## ring-opening reaction of cyclo[C(CHC)CCHCHCCH(O)]* to adsorbed CCHCHCC(CHC)CHO over Ru(101̄5)
harmonic transition-state theory on r²SCAN+rVV10//rev-vdW-DF2 results
remark: the same calculation in rev-vdW-DF2 missed its lab check on barriers
log10(k_1/s⁻¹), forward step, T = 200 °C: 1.1
log10(k_1/s⁻¹), forward step, T = 300 °C: 3.3
log10(k_1/s⁻¹), forward step, T = 400 °C: 4.8
log₁₀ of the backward rate constant k_b (s⁻¹) at 300 °C: -4.1

## Ir [Fm3̄m, cubic], freestanding nanowire (growth direction [110], diameter 0.45 nm), 3 atoms per repeat
RPBE on rescaled r²SCAN geometries results
remark: not checked against measurements; the relaxation wasn't fully converged
per-atom excess energy E_exc vs. bulk (0 K): 2.240 eV/atom
excess energy normalized by the nominal surface area at 0 K: 2.76 J m⁻²

## hydrogenated amorphous silicon carbon nitride (SiCN:H) with 39 at.% H (model composition Si₃₆N₂₂C₂₈H₅₄), one NH3 molecule
rev-vdW-DF2 on r²SCAN+rVV10 geometries results
remark: not checked against measurements; the glass is a bond-switching model; in some cells a lower path may be missing
median E_a for permeation (highest transition state on the easiest route through the glass vs. the free gas, n = 5 cells): 0.30 eV
median percolation barrier for diffusion through 5 glass cells, each measured from its deepest site: 0.98 eV

## O-terminated TiN(111) (1 ML of O on the sites of the next N layer, with H on one third of the O atoms), C atom (in C4HF5, which has no bond to the surface; bonded to H and 2 C) of reacted hexafluorobutadiene (split into C4HF5 (with H from the slab, with no bond to the surface) and HF (with H from the slab, with no bond to the surface)), coverage 1.08 per nm²
r²SCAN on r²SCAN+rVV10 geometries results
remark: an idealized termination; other products may be lower
initial-state Bader charge of C (no core hole): 0.34 e